Computed values

Formula	Space group	Case	Method	Remark	Substitution energy [eV]
Sr2LaInTe4	P2/m	I substituting for Te (next to 2 In, 1 La and 3 Sr), 1 in 16	HSE06	doubtful: it includes the strain energy of another functional's geometry	0.2
InAlAsSb	P3m1	Mg substituting for In (next to 1 As and 3 Sb), 1 in 8	BEEF-vdW	-	-0.4
KAs2	C2/m	Cs substituting for K, 1 in 12	PBEsol	-	0.0
NiAs-type aluminum arsenide	-	Sn-on-Al substitution, site fraction 1/18	r²SCAN+SOC	doubtful: it includes the strain energy of another functional's geometry	1.2
trigonal NiPdK2H6	P-3m1, No. 164	Fe-on-Ni substitution, site fraction 1/6	r²SCAN+rVV10	doubtful: it includes the strain energy of another functional's geometry	1.0
rhombohedral MnCN2 (manganese carbodiimide)	R-3m, No. 166	P-on-N substitution, site fraction 1/16	HSE06	doubtful: it includes the strain energy of another functional's geometry	2.6
L10 IrV	P4/mmm, No. 123	W-on-vanadium substitution, site fraction 1/16	PBEsol	-	0.5
rhombohedral Ga2InBAs4	R3m, No. 160	Zn-on-In substitution, site fraction 1/4	r2SCAN	-	-0.3
monoclinic Al6Rh5Ir	C2/m, No. 12	Ga-on-Al substitution (next to 2 Ir and 6 Rh), site fraction 1/18	PBEsol	-	0.8
Ti3Sn	Pm-3m	Bi substituting for Ti, 1 in 24	LDA	doubtful: it includes the strain energy of another functional's geometry	0.7
Ca2CdAsSb	Cmc21	Cu substituting for Cd, 1 in 6	vdW-DF2	doubtful	0.5
tetragonal Co2PtPdGe2	P4mm, No. 99	Ga-on-Ge substitution (next to 4 Co, 1 Pd and 4 Pt), site fraction 1/8	r2SCAN	-	-0.5
monoclinic Ga4SrO7	C2/c, No. 15	Ti-on-Ga substitution (site 1 of 2), site fraction 1/8	SevenNet-l3i5 (machine-learned potential)	-	-2.2
rhombohedral Ga3In4Sb7	R3, No. 146	S-on-Sb substitution (site 2 of 3), site fraction 1/14	HSE06	doubtful	0.4
A15 IrTi3	Pm-3n, No. 223	Sb-on-Ti substitution, site fraction 1/24	BLYP	doubtful: it includes the strain energy of another functional's geometry	0.6
monoclinic wolframite scandium niobate	-	La-on-Sc substitution, site fraction 1/4	LDA	doubtful: it includes the strain energy of another functional's geometry	0.5